DFT results

Calculations on loss of one F atom from adsorbed Al(C₂H₅)F to the surface, forming Al(C₂H₅)* and F*, on Al-terminated Al₃Ta(110) with harmonic transition-state theory on rev-vdW-DF2 (remark: this method missed its lab check on barriers) yield a log10(kf/s⁻¹) at 200 °C of 6.6, a log10(kf/s⁻¹) at 300 °C of 7.9 and a log10(kf/s⁻¹) at 400 °C of 8.8.
Calculations on the reaction Me-amd* + N2H4* → HMe-amd* + NH2NH* on Ru(0001) (HMe-amd: N,N'-dimethylacetamidine, Me-amd: N,N'-dimethylacetamidinate) with harmonic transition-state theory on r2SCAN+rVV10//rev-vdW-DF2 (remark: the same calculation in rev-vdW-DF2 missed its lab check on barriers) yield a log10 of the forward rate constant in s⁻¹ at 200 °C, per site at unit coverages of 6.7, a log10 of the forward rate constant in s⁻¹ at 300 °C, per site at unit coverages of 7.5, a log10 of the forward rate constant in s⁻¹ at 400 °C, per site at unit coverages of 8.1 and a log10 kb (s⁻¹ per site, unit coverages) at 300 °C of 5.8.
With harmonic transition-state theory on RPBE//rev-vdW-DF2, we obtain for N₂H₄* → 2 NH₂* on O-precovered Mo(110) (10.7 O/nm²) (1.12 nm² of surface per periodic cell) (remark: the layer has a lower arrangement that the search missed) a log10(kf/s⁻¹) at 200 °C of 5.1, a log10(kf/s⁻¹) at 300 °C of 6.6, a log10(kf/s⁻¹) at 400 °C of 7.6 and a log10 kb (s⁻¹ per site, unit coverages) at 300 °C of -13.2.
Calculations on the reaction CH4* → CH3* + H* on Si-terminated hexagonal MoSi2(10-11) with harmonic transition-state theory on optB88-vdW//rev-vdW-DF2 (remark: the same calculation in rev-vdW-DF2 missed its lab check on barriers) yield a log10(kf/s⁻¹) at 200 °C of -5.1, a log10(kf/s⁻¹) at 300 °C of -2.5, a log10(kf/s⁻¹) at 400 °C of -0.6, a log10 kb (s⁻¹ per site, unit coverages) at 300 °C of -2.7 and a common logarithm of the reaction probability per molecule striking the surface from the gas at 300 °C of -13.5.